formula; theory; specific surface energy [J m⁻²]; average surface stress τ_avg [N/m]; distance in Δμ to the closest phase boundary [eV]; segregation energy E_seg [eV]
Al in Si(001) under H at Δμ = −0.7 eV; VASP (PBE); 0.988; 0.485; 0.25; -0.666